Simulation summary

| Compound | Space group | Functional | Result |
|---|---|---|---|
| Sr$_{2}$CoSe$_{2}$O$_{6}$Cl$_{2}$ | P2$_{1}$/c, #14 | r²SCAN+U and HSE06 | electronic permittivity 3.27; ionic permittivity 7.44; refractive index 1.81; birefringence 0.090; reflectance below the gap 0.083; electronic polarisability 21.9 Å³ per formula unit |
| Ag$_{3}$InAs$_{2}$O$_{8}$ | C2/m, #12 | HSE | electronic permittivity 3.75; refractive index 1.94; birefringence 0.044; reflectance below the gap 0.102; electronic polarisability 21.5 Å³ per formula unit |